First-principles data

At the r2SCAN and r2SCAN+rVV10 level, Te2SO7 (space group Pmn21) shows a largest Pockels coefficient of 11.4 pm/V, a largest n3r of 95.1 pm/V and a largest n3r over the permittivity along the field of 6.81 pm/V.